First-principles data

At the DFT-PBEsol level, CdMg2O3 (I-4m2) shows a calculated widest gap near the Fermi level of 1.365 eV and a calculated gap between filled and empty levels of 1.365 eV.
According to PBE+D3(BJ), neutral aluminum on the chlorine site in AlCl3 (aluminum chloride) (R-3c) (cell size N_atoms = 32) has a calculated widest gap near the Fermi level of 1.880 eV and a calculated gap between filled and empty levels of 1.880 eV.